## Ni-Be-Hg-Zn compound Ni4BeHg2Zn2 in I4/mmm, tetragonal
r2SCAN results
remark: the magnetic order is undecided
magnetic moment: 0.02 μB per atom

## VCoPt2 in I4/mmm
r2SCAN results
remark: the magnetic order is undecided
magnetic moment: 0.00 μB per atom

## Ge1 Hf2 O6 in C2/c, monoclinic
r2SCAN results
magnetic moment: 0.00 μB per atom

## Cd3Te2Se in Cc
r²SCAN+rVV10 results
magnetic moment: 0.00 μB per atom

## CaPt2As (calcium platinum arsenide) in Pnma, orthorhombic
r²SCAN+rVV10 results
magnetic moment: 0.00 μB per atom

## Pt-Zn compound Pt5Zn3 in Cmmm, orthorhombic
r2SCAN results
magnetic moment: 0.00 μB per atom

## ZnSe in Pbam
r²SCAN+rVV10 results
magnetic moment: 0.00 μB per atom

## Bi4RuNb11O36 (bismuth ruthenium niobium oxide) in P-1, triclinic
r2SCAN results
magnetic moment: 0.00 μB per atom

## Hg4Zr11N10 (mercury zirconium nitride) in R-3m, rhombohedral
r2SCAN results
magnetic moment: 0.00 μB per atom

## Cu7Se4 (copper selenide) in C2/m, monoclinic
r2SCAN results
magnetic moment: 0.00 μB per atom

## Ag1 Na1 Ni2 O8 V2 in P-1, triclinic
r²SCAN+rVV10 results
magnetic moment: 0.00 μB per atom

## Cu3 Se4 Si1 in I-42m, tetragonal
r²SCAN+rVV10 results
magnetic moment: 0.00 μB per atom